Calculated properties

We ran HSE06 on a pair made of Lu at the Hf position and Ti at the Hf position in monoclinic hafnium oxide (charge 0, spin 1/2, about C1 symmetry, nucleus: O with 1 Ti at 1.82 Å, 1 Hf at 2.19 Å and 1 Lu at 2.24 Å, 2.58 Å from the atom with the most spin) and found that its principal ¹⁷O hyperfine value (smallest in size) is -0.03 MHz, its principal ¹⁷O hyperfine value (middle in size) is -0.80 MHz, its principal ¹⁷O hyperfine value (largest in size) is -44.6 MHz and its core-polarization part of the isotropic ¹⁷O hyperfine coupling is 12.8 MHz.
We ran HSE06 on a pair made of La at the Al position and Mg at the Al position in sapphire (alumina) (charge 0, spin 1/2, about C1 symmetry, nucleus: O with 2 Al at 1.87 to 1.92 Å, 1 Mg at 2.00 Å, 1 O at 2.12 Å and 1 La at 2.18 Å, 2.12 Å from the atom with the most spin) and found that its principal ¹⁷O hyperfine value (smallest in size) is -6.83 MHz, its principal ¹⁷O hyperfine value (middle in size) is -7.30 MHz, its principal ¹⁷O hyperfine value (largest in size) is -215 MHz and its core-polarization part of the isotropic ¹⁷O hyperfine coupling is 58.0 MHz.